Simulation summary

compound; symmetry; method; states at the Fermi level [per eV per atom]
LaRh4Sn6; I-42m, #121; DFT (r2SCAN); 0.34
SrPdCuAl; R3m; DFT (r2SCAN); 0.47
HfTi2; Cmcm, #63; DFT (r2SCAN); 0.88
La2Cu3InGa4; P-4m2, #115; DFT (r2SCAN); 0.39
ScPd8Bi2; Immm, #71; DFT (r2SCAN); 0.33
AgTi4S8; R-3m; DFT (r2SCAN); 0.48
Cu3FeCr8Se16; P-4m2, #115; DFT (r2SCAN); 0.23
PtAgAu; P3m1, #156; DFT (r2SCAN); 0.37
SrAg2ZnIn; Imm2, #44; DFT (r2SCAN); 0.40
Mg2Ag3Ga; P2/m, #10; DFT (r2SCAN); 0.26
BiPtGaO6; P-31c; DFT (r2SCAN); 0.14
Hf2RhIr; Cmcm, #63; DFT (r2SCAN); 0.33
HfTiAs; P4/nmm; DFT (r2SCAN); 0.49
TiRuPtZn; F-43m; DFT (r2SCAN); 0.087
Ta4FeNi; P4/mcc, #124; DFT (r2SCAN); 0.84
Ni3B; Pnma, #62; DFT (r2SCAN); 0.65